1. bare TiN(100) versus amorphous Si3N4 with 4.3 NH2 and 4.3 NH per nm², initial uptake of RuO4 after the inhibitor acetylacetone (enol) (100 Pa; a full layer wherever it stays), precursor at 10 Pa: transition-state theory on optB88-vdW//r2SCAN+rVV10 (no better than guessing on published processes) (remark: r2SCAN+rVV10 missed its lab check on sticking probabilities; first steps on ideal surfaces, not a film's selectivity; one patch of a glass that a learned potential made; the slab has a lower form; this approach missed its lab check on selectivity; uptake on TiN(100) is rough) log10 of the uptake rate ratio, TiN(100) versus Si₃N₄, 150 °C 0.5, log10 of the uptake rate ratio, TiN(100) versus Si₃N₄, 250 °C 1.7